| compound | symmetry | case | method | c [angstrom] | theoretical density [g/cm³] | ⟨d<sub>NN</sub>⟩ [angstrom] | distance from gallium to the closest atom in its first coordination shell [angstrom] | longest Ga bond length in the first coordination shell [angstrom] | average Poisson strain [%] |
|---|---|---|---|---|---|---|---|---|---|
| Sc<sub>2</sub>GaAlN<sub>4</sub> | I-4 | under uniaxial strain of +1.5% in the [110] direction | r2SCAN | 9.033 | 3.991 | 1.964 | 1.975 | 1.978 | -0.598 |